Simulation summary

Mn3Ir (P63/mmc)
functional: PBE
atomic volume: 12 Å3/atom

lead hafnium titanium sulfide Pb2HfTiS6 (Amm2, orthorhombic)
functional: PBEsol
calculated density: 5.875 g/cm3
avg. NN distance rNN: 2.415 Å
unit-cell parameter a: 9.576 Å
unit-cell edge length b: 6.801 Å
lattice parameter c: 7.231 Å
average Hf-site bond length (6 nearest neighbors): 2.487 Å